## 2H-AlN, complex formed by a N vacancy and Si substituting for Al, charge 0, C3v symmetry, atom: the defect's Si, with 3 N as neighbours
r2SCAN meta-GGA results
largest eigenvalue of the on-site force-constant matrix (all other atoms held fixed): 20.1 eV/Å²
on-site force constant along the intermediate principal axis (all other atoms fixed): 17.3 eV/Å²
self-force constant along the softest principal axis with the rest of the lattice frozen: 16.9 eV/Å²

## zinc-blende InP in F-43m, Mg on In's site next to O on P's site, charge 0, C3v symmetry, atom: the defect's O, with 1 Mg and 3 In as neighbours
r2SCAN meta-GGA results
largest eigenvalue of the on-site force-constant matrix (all other atoms held fixed): 6.38 eV/Å²
on-site force constant along the intermediate principal axis (all other atoms fixed): 4.22 eV/Å²
self-force constant along the softest principal axis with the rest of the lattice frozen: 4.10 eV/Å²

## 4H-CSi in P6₃mc, complex formed by S substituting for C and B substituting for C, 4H polytype, charge +1, Cs symmetry, atom: the defect's B, with 4 Si as neighbours
r2SCAN meta-GGA results
largest eigenvalue of the on-site force-constant matrix (all other atoms held fixed): 30.2 eV/Å²
on-site force constant along the intermediate principal axis (all other atoms fixed): 27.1 eV/Å²
self-force constant along the softest principal axis with the rest of the lattice frozen: 23.9 eV/Å²

## diamond-cubic Ge in Fd-3m, complex formed by substitutional Si and substitutional N, at the measured lattice, charge -1, Cs symmetry, atom: the defect's Si, with 1 N and 3 Ge as neighbours
r2SCAN meta-GGA results
largest eigenvalue of the on-site force-constant matrix (all other atoms held fixed): 19.0 eV/Å²
on-site force constant along the intermediate principal axis (all other atoms fixed): 11.7 eV/Å²
self-force constant along the softest principal axis with the rest of the lattice frozen: 10.7 eV/Å²

## monoclinic HfO₂ in P2₁/c, complex formed by a Cu interstitial defect and Si substituting for Hf, charge 0, C1 symmetry, atom: the defect's Si, with 3 O and 1 Cu as neighbours
r2SCAN meta-GGA results
largest eigenvalue of the on-site force-constant matrix (all other atoms held fixed): 42.6 eV/Å²
on-site force constant along the intermediate principal axis (all other atoms fixed): 32.3 eV/Å²
self-force constant along the softest principal axis with the rest of the lattice frozen: 28.7 eV/Å²

## 2H-Se₂W in P6₃/mmc, complex formed by O substituting for Se and Cl substituting for Se, 2H polytype, at the measured lattice, charge 0, Cs symmetry, atom: the defect's Cl, with 3 W and 1 O as neighbours
r2SCAN meta-GGA results
largest eigenvalue of the on-site force-constant matrix (all other atoms held fixed): 9.94 eV/Å²
on-site force constant along the intermediate principal axis (all other atoms fixed): 7.54 eV/Å²
self-force constant along the softest principal axis with the rest of the lattice frozen: 2.96 eV/Å²

## BN in F-43m, complex formed by C substituting for N and C substituting for B, charge 0, C3v symmetry, atom: the other of the defect's two C, with 1 C and 3 N as neighbours
r2SCAN meta-GGA results
largest eigenvalue of the on-site force-constant matrix (all other atoms held fixed): 46.0 eV/Å²
on-site force constant along the intermediate principal axis (all other atoms fixed): 35.6 eV/Å²
self-force constant along the softest principal axis with the rest of the lattice frozen: 35.0 eV/Å²

## zircon-type HfO₄Si, complex formed by Ti substituting for Hf and P substituting for Si, charge -3, C1 symmetry, atom: the defect's P, with 3 O and 1 Si as neighbours
r2SCAN meta-GGA results
largest eigenvalue of the on-site force-constant matrix (all other atoms held fixed): 49.1 eV/Å²
on-site force constant along the intermediate principal axis (all other atoms fixed): 47.6 eV/Å²
self-force constant along the softest principal axis with the rest of the lattice frozen: 35.1 eV/Å²

## monoclinic O₂Zr in P2₁/c, complex formed by La substituting for Zr and C substituting for O, charge +3, at a 3-fold site of O, C1 symmetry, atom: the defect's C, with 2 O and 2 Zr as neighbours
r2SCAN meta-GGA results
remark: the structure may be metastable in r2SCAN
largest eigenvalue of the on-site force-constant matrix (all other atoms held fixed): 49.5 eV/Å²
on-site force constant along the intermediate principal axis (all other atoms fixed): 42.8 eV/Å²
self-force constant along the softest principal axis with the rest of the lattice frozen: 12.1 eV/Å²

## C in Fd-3m, Al on C's site next to B on C's site, charge +1, nearly C3v symmetry, atom: the defect's B, with 3 C and 1 Al as neighbours
r2SCAN meta-GGA results
largest eigenvalue of the on-site force-constant matrix (all other atoms held fixed): 42.3 eV/Å²
on-site force constant along the intermediate principal axis (all other atoms fixed): 41.4 eV/Å²
self-force constant along the softest principal axis with the rest of the lattice frozen: 31.4 eV/Å²

## CuAu-type In₀.₅Ga₀.₅As, complex formed by an In vacancy and Si substituting for In, In and Ga in alternate (001) planes (the real alloy is mostly random), charge -2, Cs symmetry, atom: the defect's Si, with 4 As as neighbours
r2SCAN meta-GGA results
largest eigenvalue of the on-site force-constant matrix (all other atoms held fixed): 11.3 eV/Å²
on-site force constant along the intermediate principal axis (all other atoms fixed): 10.0 eV/Å²
self-force constant along the softest principal axis with the rest of the lattice frozen: 9.76 eV/Å²

## bixbyite In₂O₃, complex formed by Ga substituting for In and C substituting for O, charge +4, C1 symmetry, atom: the defect's C, with 2 O and 1 Ga as neighbours
r2SCAN meta-GGA results
remark: the defect has a further local mode, which wasn't calculated
largest eigenvalue of the on-site force-constant matrix (all other atoms held fixed): 66.5 eV/Å²
on-site force constant along the intermediate principal axis (all other atoms fixed): 57.9 eV/Å²
self-force constant along the softest principal axis with the rest of the lattice frozen: 8.36 eV/Å²

## wurtzite GaN in P63mc, B on Ga's site, charge +1, C3v symmetry, atom: the defect's B, with 3 N as neighbours
r2SCAN meta-GGA results
largest eigenvalue of the on-site force-constant matrix (all other atoms held fixed): 25.7 eV/Å²
on-site force constant along the intermediate principal axis (all other atoms fixed): 24.9 eV/Å²
self-force constant along the softest principal axis with the rest of the lattice frozen: 14.4 eV/Å²

## ordered Hf₀.₅Zr₀.₅O₂ in Pc, complex formed by Y substituting for Zr and N substituting for O, polar orthorhombic phase, Hf and Zr in alternate (001) planes, charge 0, at a 3-fold site of O, C1 symmetry, atom: the defect's N, with 1 O, 2 Hf, 1 Y and 1 Zr as neighbours
r2SCAN meta-GGA results
largest eigenvalue of the on-site force-constant matrix (all other atoms held fixed): 25.7 eV/Å²
on-site force constant along the intermediate principal axis (all other atoms fixed): 13.8 eV/Å²
self-force constant along the softest principal axis with the rest of the lattice frozen: 8.95 eV/Å²

## cubic O₃Y₂, complex formed by a H interstitial defect and F substituting for O, charge 0, C1 symmetry, atom: the defect's H, with 4 Y and 6 O as neighbours
r2SCAN meta-GGA results
largest eigenvalue of the on-site force-constant matrix (all other atoms held fixed): 5.54 eV/Å²
on-site force constant along the intermediate principal axis (all other atoms fixed): 4.52 eV/Å²
self-force constant along the softest principal axis with the rest of the lattice frozen: 3.33 eV/Å²
harmonic zero-point energy difference (H minus D): 59 meV

## zinc blende GaSb in F-43m, complex formed by a H interstitial defect and a Sb vacancy, charge +2, C3v symmetry, atom: the defect's H, with 1 Ga as neighbours
r2SCAN meta-GGA results
largest eigenvalue of the on-site force-constant matrix (all other atoms held fixed): 11.1 eV/Å²
on-site force constant along the intermediate principal axis (all other atoms fixed): 0.90 eV/Å²
self-force constant along the softest principal axis with the rest of the lattice frozen: 0.87 eV/Å²
harmonic zero-point energy difference (H minus D): 49 meV

## zinc blende GaP in F-43m, complex formed by O substituting for P and Mg substituting for Ga, charge -2, Cs symmetry, atom: the defect's O, with 2 Ga and 1 Mg as neighbours
r2SCAN meta-GGA results
largest eigenvalue of the on-site force-constant matrix (all other atoms held fixed): 16.9 eV/Å²
on-site force constant along the intermediate principal axis (all other atoms fixed): 11.8 eV/Å²
self-force constant along the softest principal axis with the rest of the lattice frozen: 2.79 eV/Å²

## zinc-blende GaAs in F-43m, N on As's site next to Si on Ga's site, charge -1, Cs symmetry, atom: the defect's Si, with 1 N, 1 Ga and 2 As as neighbours
r2SCAN meta-GGA results
largest eigenvalue of the on-site force-constant matrix (all other atoms held fixed): 23.0 eV/Å²
on-site force constant along the intermediate principal axis (all other atoms fixed): 8.66 eV/Å²
self-force constant along the softest principal axis with the rest of the lattice frozen: 7.62 eV/Å²